{"compound": "trigonal BaZrNb2O8", "space_group": "P-3m1", "system": "(10-10) face, 5.1 Å film", "method": "SCAN", "electron affinity [eV]": 4.83}